Task: estimate the PBEsol result for KAsF6 (potassium hexafluoroarsenate(V)) [R-3] (uniaxially strained by +3% along [0001], zero transverse strain).
Answer: computed smallest direct gap 5.265 eV

Q: What does r2SCAN give for RbIrS2 [R3m]?
A: The highest zone-centre vibration of the computed cell is 363.1 cm⁻¹.

Q: What does PET-MAD-S 1.6 (machine-learned potential) give for Si3C2Ge [I-4m2] (-3% biaxial strain in the (100) plane)?
A: The volume is 13 Å³/atom.

Q: What does r2SCAN give for Ga3NiZrHf [R3m]?
A: The density of states within about 0.4 eV of the Fermi level is 0.703 states/eV per atom, the highest zone-centre vibration of the computed cell is 296.8 cm⁻¹ and the energy of mixing from Hf2NiGa3 and Zr2NiGa3 in the R-3m structure is 1.827 meV/atom.

Q: What does PBEsol give for LaBaNO [R3m]?
A: The hole mass (harmonic mean over directions) is 1.069 m_e.

Task: estimate the PBEsol result for Sr3As2 (tristrontium diarsenide) [P-3m1] (using the Sr3P2 cell parameters).
Answer: computed band gap 0.4 eV

Q: What does r2SCAN+D3(BJ) give for Ga2In2S3Se [Cm] (biaxially strained by +3% in the (100) plane, cell otherwise fixed)?
A: The lowest optical phonon at the zone centre (negative if imaginary) is 53.26 cm⁻¹.

Q: What does PET-OMAD-S (machine-learned potential) give for Cs2AgGaCl6 [Fm-3m]?
A: The volume is 26 Å³/atom.